[r²SCAN] Ti₂AlC MAX phase (space group P6₃/mmc): resistivity ρ at 300 K = 11.1 μΩ-cm; vs experimental value: resistivity 40 μΩ cm (ceramic)